DFT results

When a Zn atom (neighbours O at 1.98, 2.01, 2.07, 2.23 and 2.28 Å; nearest metal Zn at 2.82 Å; 2.43 Å from the defect) at interstitial H (charge 0; as H on metal; nearest metals Zn at 1.8 Å, Ga at 2.3 Å, Zn at 2.4 Å, Ga at 2.5 Å and Ga at 3.3 Å) in non-crystalline InGaZnO₄ formed by cooling at 270 kelvin per picosecond is calculated with LAK on r²SCAN geometries (remark: a learned potential made the glass; the structure isn't a minimum in HSE06; the isotropic part lacks core polarization; this form is never the stable one in HSE06), the isotropic ⁶⁷Zn hyperfine coupling is -8.4 MHz, the principal ⁶⁷Zn hyperfine value (smallest in size) is -8.0 MHz, the principal ⁶⁷Zn hyperfine value (middle in size) is -8.5 MHz and the principal ⁶⁷Zn hyperfine value (largest in size) is -8.8 MHz.